[RPBE] Cu substituting for Ti at the Σ3 (112)[1-10] symmetric tilt grain boundary in rock-salt TiN, solute concentration at the boundary of 1 atom/0.88 nm² (remark: not checked against measurements): Rice-Wang strengthening energy per solute atom (positive = strengthening, negative = embrittling), solute in its most stable site on either fracture surface = -1.03 eV